DFT results

rhombohedral silver bromide AgBr3 [R-3m], (11-20) slab, 6.3 Å thick film | r²SCAN | ionization energy 6.51 eV
La2ZnPtO6 [R-3], (11-20) surface, 8.5 Å film | HISS+SOC | ionization energy 6.97 eV
tetragonal Hg5SeTe4 [I-4], (100) slab, 10.2 Å thick film | HSE | ionization energy 5.78 eV
NaAcPo2 [R-3m], (11-20) surface, 4.8 Å film | GGA-PBEsol | ionization energy 4.82 eV